Calculated properties

| crystal | symmetry | system | theory | remark | result |
|---|---|---|---|---|---|
| Ca₂MgPt₄Sn₃ | P4̄m2 | neutral Snᵢ, calculated in a cell of 30 atoms | GGA-PBEsol | - | maximum host-atom displacement Δr_max 1.912 Å |
| F₆NbZn | P312 | (112̄0) surface, 7.5 Å thick film | SevenNet-0 (machine-learned potential) | - | surface energy σ 0.7 J m-2 |
| FK₂N₂ | C2/m | (010) surface, 5.7 Å thick film | GGA-PBEsol | - | work function φ 1.4 eV |
| Ca₄GeSTe₄ | I4 | - | GGA-PBEsol | - | electron band mass 0.42 mₑ |
| AuBa₂Sr₆ | Fm3̄m | neutral Baᵢ, relative to the pure elements, supercell of 36 atoms | MACE-MPA-0 (machine-learned potential) | - | formation enthalpy 1.7 eV |
| CuSiO3 | Pmma | C substituting for O (2-fold site), 1 in 24 | MACE-MPA-0+D3(BJ) (machine-learned potential) | not the ground state | substitutional energy 6.1 eV |
| Ge₄S₃Se₄Sn₃ | Cm | Al_Ge (site 2 of 4), site fraction 1/12 | DFT-LDA | doubtful: it includes the strain energy of another functional's geometry | substitutional energy -0.4 eV |
| LiMgN | F-43m | neutral N vacancy, 48-atom cell | mBEEF | doubtful | total spin moment per cell 0.926 μB |
| PtTeCl2 | P-1 | sheet, 4 layers | r2SCAN meta-GGA | - | valence band maximum below the vacuum level 7.0 eV |
| MgHf2Ir3 | P4/mmm | (101) surface, 12.0 Å film | r²SCAN+SOC | - | work function φ 3.7 eV |
| AgCu₈In₃ | Cm | neutral Va_In (next to 1 Ag, 12 Cu and 3 In), calculated in a cell of 36 atoms | HSE12s | - | density of states N(E) averaged over approximately EF ± 0.4 eV 0.288 states/eV per atom |
| A15 Cr₃Ge | - | Cd_Ge, site fraction 1/8 | HSE03 | - | density of states N(E) averaged over approximately EF ± 0.4 eV 0.594 states/eV per atom |